DFT results

| crystal | symmetry | system | method | calculated HOMO-LUMO energy gap ΔE_HL [eV] |
|---|---|---|---|---|
| ordered SnS1.2Se0.8 | Cm, No. 8 | P dopant on a Se site (site 3 of 4), on 1 of 8 sublattice sites | DD-r2SCANH | 0.000 |
| RbTlBr3 | R-3, No. 148 | Cs dopant on a Rb site, on 1 of 6 sublattice sites | CAM-B3LYP | 4.428 |